Calculated properties

Q: What does r2SCAN ΔSCF give for an In atom (neighbours O at 2.05, 2.06, 2.19, 2.25 and 2.31 Å; nearest metal In at 3.20 Å; 2.76 Å from the defect) at interstitial H (charge +1; as a hydroxyl; nearest metals In at 2.8 Å, In at 2.8 Å, Ga at 2.8 Å, In at 2.9 Å and Ga at 2.9 Å) in low-density a-InGaZnO4 (ρ = 4.75 g/cm³) (remark: not checked against measurements; a learned potential made the glass; without the cell's charged background, about 0.2 eV higher per unit of positive charge)?
A: The In 3d core-level shift (CLS) from the mean In binding energy in the pristine film is 0.60 eV.